Calculated properties

Task: estimate the DFT (PBEsol) result for the (101) facet of tetragonal Y₂Rh₂Au intermetallic [P4/mbm, tetragonal] (thickness t = 10.1 Å).
Answer: vacuum work function 3.36 eV

Task: estimate the PET-OMat-S (machine-learned potential) result for orthorhombic Y₃RhPd₂In₂Sn [Amm2, orthorhombic].
Answer: polycrystalline shear modulus in the Voigt-Reuss-Hill approximation 35.69 GPa, modulus of elasticity (Hill average) 94.60 GPa, Poisson's ratio (Voigt–Reuss–Hill average) 0.325, polycrystalline longitudinal sound velocity 4.184 km s⁻¹, aggregate shear-wave velocity V_S 2.130 km s⁻¹ and Debye characteristic temperature from elastic data 254.3 K

Q: What does BEEF-vdW give for the (001) facet of orthorhombic NiCu₃ intermetallic [Pmmn, orthorhombic] (thickness t = 4.3 Å)?
A: The DOS near E_F (about ±0.2 eV) is 0.533 states/eV per atom.

Task: estimate the r2SCAN+rVV10 result for the (10-10) facet of rhombohedral YNi₄GaAl₂ intermetallic [R-3m, rhombohedral] (thickness t = 3.5 Å).
Answer: DOS near E_F (about ±0.2 eV) 0.675 states/eV per atom

Q: What does HSEsol give for a sheet of Ga2TeS?
A: The computed maximum gap around the Fermi energy is 1.730 eV and the computed energy gap between occupied and unoccupied states is 1.730 eV.

Q: What does DFT (PBEsol) give for monoclinic Zr₂GaSe₃S [C2/m, monoclinic]?
A: The heat of formation is -1.18 eV per atom.

Task: estimate the r2SCAN+D3(BJ)-ATM result for Ca replacing Sb (CaSb) (site 1 of 3) in hexagonal Sb₂Te (1 out of 24).
Answer: DOS near E_F (about ±0.4 eV) 0.199 states/eV per atom

Q: What does SevenNet-0 (machine-learned potential) give for the (100) facet of tetragonal Sr₂IrCuO₆ (strontium iridium copper oxide) [I4/m, tetragonal] (thickness t = 10.6 Å) (remark: not the ground state)?
A: The surface energy is 0.68 J m⁻².

Task: estimate the DFT (PBEsol) result for the (100) surface of FeTi2Si2 [P4/mbm] (6.0 Å film).
Answer: maximum spin magnetic moment on a single atom 0.000 Bohr magnetons

Task: estimate the DFT (r2SCAN) result for Os substituting for Rh in BaRhSbO6 [P312] (1 in 6).
Answer: cell length a 5.279 angstrom, c 5.752 angstrom, average distance from the dopant site to its 6 nearest neighbors 1.897 angstrom and relative change in volume per atom 0.022 %

Q: What does MEAM (force field) give for the (110) surface of PdNi3 [P4/mmm] (7.3 Å film)?
A: The surface energy is 1.83 J m⁻².

Task: estimate the hybrid DFT (HSE06) result for the (100) facet of orthorhombic Mg₂Y₂Cu intermetallic [Ibam, orthorhombic] (thickness t = 12.7 Å) (remark: doubtful: it includes the strain energy of another functional's geometry).
Answer: surface energy 1.17 J m⁻²

Q: What does hybrid DFT (HSE06) give for the (101) facet of tetragonal Pt₄Ag intermetallic [I4/m, tetragonal] (thickness t = 9.9 Å)?
A: The computed electronic band gap is 0.00 eV.

Q: What does BEEF-vdW give for trigonal Mg₂YAs₂ (magnesium yttrium arsenide) [P-3m1, trigonal]?
A: The DOS near E_F (about ±0.2 eV) is 0.343 states/eV per atom.

Task: estimate the DFT (r2SCAN) result for substitutional Ge (GeAu) in bcc Au (1 out of 32).
Answer: DOS near E_F (about ±0.4 eV) 0.277 states/eV per atom

Q: What does r2SCAN+D3(BJ)-ATM give for the (11-20) facet of hexagonal CaCdPH [P6₃mc, hexagonal] (thickness t = 8.4 Å) (remark: doubtful: it includes the strain energy of another functional's geometry)?
A: The surface energy is 0.86 J m⁻².